- ZrSnS$_{2}$Se$_{2}$ in Imm2, No. 44: MS0 conduction-band effective mass 0.20 m_e
- Ba$_{3}$CdSn$_{2}$O$_{8}$ in Pm, No. 6: HSE06 conduction-band effective mass 0.36 m_e